Simulation summary

compound  space group  case  functional  average outward displacement of the defect's nearest neighbors [angstrom]  maximum change in position of a host atom [angstrom]
Al₂Cu  P-3m1  neutral Al on the Cu site (AlCu), 27 atoms/cell  GGA-PBEsol  0.013  0.110
MgIr₂Si  Fm-3m  neutral Mg on the Si site (MgSi), 32 atoms/cell  r²SCAN  0.077  0.077
NbWSe2S2  P3m1  neutral Nb vacancy, 24-atom cell  PBE+D3(BJ)  0.020  0.136
Ga3AlO6  R3  neutral Ga-on-Al antisite, 40-atom cell  GGA-PBE  0.059  0.073
LiFeP  P4/nmm  neutral Fe on the Li site (FeLi), 24 atoms/cell  GGA-PBEsol  -0.023  0.086
YSc2InN4  Pmm2  neutral Sc-on-Y antisite, under +2% of biaxial strain in the (001) plane (on the ordered crystal's own axes), 32-atom cell  GGA-PBEsol  -0.066  0.081
YHf₂Zr  Pmm2  neutral Hf vacancy (VHf) (next to 6 Hf, 2 Y and 4 Zr), 32 atoms/cell  r²SCAN  0.020  0.214
WMoSSe₃  P3m1  neutral Se on the W site (SeW), 24 atoms/cell  PBE+D3(BJ)  0.077  0.155
δ-niobium dihydride  -  neutral H vacancy (VH), 24 atoms/cell  GGA-PBE  -0.025  0.025
silicon dioxide  P1  neutral O vacancy (VO) (site 3 of 8), 24 atoms/cell  GGA-PBEsol  -0.237  0.372
Mg₆CdFeO₈  P4/mmm  neutral O vacancy (VO) (next to 1 Cd, 1 Fe and 4 Mg), 32 atoms/cell  GGA-PBE  -0.082  0.709
TaSiC2  P63mc  neutral C vacancy (next to 3 Si and 1 Ta), 32-atom cell  GGA-PBEsol  -0.114  0.323
Ta₂AgAl₅  P4/mmm  neutral Ta on the Al site (TaAl) (next to 8 Al and 4 Ta), 32 atoms/cell  r²SCAN  0.024  0.075
InGaAl₂Se₆  P1  neutral Se vacancy (VSe) (site 5 of 6), 30 atoms/cell  GGA-PBEsol  0.002  0.782
HfZrTi₂O₈  P2  neutral Ti vacancy (VTi) (site 2 of 2), 24 atoms/cell  GGA-PBEsol  0.331  0.660
BiInAsSb  R3m  neutral As on the In site (AsIn), 28 atoms/cell  GGA-PBEsol  -0.077  0.158
CoNiSi₄  R-3m  neutral Co on the Ni site (CoNi), 24 atoms/cell  GGA-PBEsol  -0.027  0.029
MnP-type palladium monosilicide  -  neutral Pd vacancy (VPd), 32 atoms/cell  GGA-PBEsol  -0.088  0.194
CuAu-ordered GaSb₀.₅As₀.₅  -  neutral As on the Ga site (AsGa), 32 atoms/cell  GGA-PBE  0.102  0.198
ScAl₂N₃  Immm  neutral Sc on the Al site (ScAl), 30 atoms/cell  r²SCAN  0.082  0.098
anatase-type zirconium oxide  -  neutral O vacancy (VO), 30 atoms/cell  GGA-PBEsol  0.004  0.053
Sn₄Ge₂Se₃Te₃  P3m1  neutral Te vacancy (VTe) (site 3 of 3), 36 atoms/cell  r²SCAN  -0.016  0.530
SrCeO3  P3m1  neutral O vacancy (9-fold site), 45-atom cell  GGA-PBE  -0.148  0.769
palladium diselenide  Pa-3  neutral Pd vacancy (VPd), 24 atoms/cell  GGA-PBEsol  0.001  0.076